{"compound": "Bi (bismuth)", "space_group": "R-3m, no. 166", "method": "r²SCAN+rVV10", "shear modulus [GPa]": 9, "Young's modulus [GPa]": 26, "lab value": "Bi (rhombohedral, R-3m): shear modulus = 12.4 GPa, Young's modulus = 32 GPa"}
{"compound": "Ba3(AsO4)2 (barium arsenate)", "space_group": "R-3m, no. 166", "method": "r²SCANh", "theoretical band gap [eV]": 6.19}
{"compound": "Pt8CrO4(SO4)7", "space_group": "P-4", "method": "r²SCAN", "density [g/cm³]": 5.86, "energy above competing phases [meV/atom]": 42, "cohesive energy [eV/atom]": 4.37}
{"compound": "Pt2O5Se", "space_group": "Ibam, no. 72", "method": "r²SCAN+rVV10", "density [g/cm³]": 8.53, "energy above competing phases [meV/atom]": 87, "cohesive energy [eV/atom]": 4.25}
{"compound": "Co-Rh-Bi compound CoRhBi", "space_group": "I-4m2, no. 119", "system": "double counting: fixed, bands: r2scan, kelvin: 600", "method": "r²SCAN+DMFT at 600 K with a fixed double counting", "magnetic ions' share of the states at the poorer edge of the gap by DMFT, taken as 0 if there is no gap or a wide band sets it [%]": 0.00}
{"compound": "scandium magnesium cobalt boride Sc10Mg2Co7B16", "space_group": "P6/mmm, no. 191", "system": "(0001) surface", "method": "r²SCAN", "surface energy [J/m²]": 1.81}
{"compound": "gallium silicide Ga8Si", "space_group": "P2/c, no. 13", "method": "r²SCAN", "volume [Å³ per atom]": 19.6}
{"compound": "Co5Ge", "space_group": "Cmmm", "method": "r²SCAN", "volume [Å³ per atom]": 11.3}